First-principles data

| compound | space group | theory | remark | magnetic moment [μ_B/atom] |
|---|---|---|---|---|
| Bi2TeS2 | R-3m | r2SCAN+rVV10 | - | 0.00 |
| Ca3AlSb3 | Pnma | DFT-r2SCAN | - | 0.00 |
| Co2TaGa | Fm-3m | DFT-r2SCAN | - | 0.50 |
| Ca5La3Se8 | R-3m | DFT-r2SCAN | - | 0.00 |
| ThSe | Fm-3m | DFT-PBEsol | - | 0.00 |
| CaPb2Bi2 | Cmcm | DFT-r2SCAN | - | 0.00 |
| AcPt2B | P6222 | DFT-r2SCAN | - | 0.00 |
| Ti4WBi2 | I4/mcm | DFT-r2SCAN | the magnetic order is undecided | 0.00 |
| K2Se3 | Cmc21 | DFT-r2SCAN | - | 0.00 |
| ZrTiTe3 | P2_1/m | DFT-r2SCAN | the magnetic order is undecided | 0.00 |
| alpha-Cu2V2O7 | - | DFT-HSE06 | - | 0.00 |
| AcBiSe | P4/nmm | r2SCAN+rVV10 | - | 0.00 |